According to r2SCAN+rVV10 with HSE06 band edges, boron (10-11) with a silica (101) (P4₁2₁2) overlayer has a valence-band edge of the film above that of the substrate of -6.06 eV and a conduction-band edge of the film above that of the substrate of -0.559 eV.

According to r2SCAN+rVV10 with HSE06 band edges, cesium auride (100) with a BiCuS₂ (001) overlayer has a valence-band edge of the film above that of the substrate of -0.762 eV and a conduction-band edge of the film above that of the substrate of -0.631 eV.

According to r2SCAN+rVV10 with HSE06 band edges, boron arsenide (110) with a cubic germanium telluride (110) overlayer has a valence-band edge of the film above that of the substrate of 0.217 eV and a conduction-band edge of the film above that of the substrate of -1.26 eV.

At the r2SCAN+rVV10 level, aluminum (110) on a barium chloride (001) substrate shows a shortest interfacial contact distance of 2.43 angstrom and a dipole-induced potential shift at the interface of 0.992 eV.